DFT results

| crystal | space group | functional | result |
|---|---|---|---|
| SnRhNb6 | Pm-3, #200 | GGA-PBE | V/N 18.0 A^3/atom |
| rubidium nickel tribromide | P63/mmc, #194 | r²SCAN | computed Eg (direct) 2.11 eV |
| CuMgGe | P4/nmm, #129 | r²SCAN | V/N 16.3 A^3/atom |
| Ru3UB2 | P6/mmm, #191 | GGA-PBE | formation enthalpy -0.45 eV/atom |